According to GGA-PBEsol, a neutral vacancy on the aluminum sublattice (V$_{\mathrm{Al}}$) in Au$_4$Al (space group No. 87) (25-atom supercell, Au-rich conditions) has a defect formation energy of 0.47 eV.
At the HSE level, TiGe$_3$O$_8$ (space group No. 47) shows a theoretical largest spacing between adjacent energy levels near the Fermi level of 3.138 eV and a theoretical E$_{LUMO}$ − E$_{HOMO}$ of 3.138 eV.
According to GGA-PBEsol, a (110)-oriented surface of Mg$_2$AuAg (space group No. 225) (18.5 Å slab) has a D(E) averaged from about 0.2 eV below to about 0.2 eV above E$_F$ of 0.305 states/eV per atom.
At the PBEsol+DMFT level, rutile VO$_2$ shows a maximum dynamically screened moment of a d shell in the paramagnetic state of 0.640 μ_B, a max. d-shell μ$_{inst}$ of 1.572 μ_B and a quasiparticle mass enhancement of 1.986.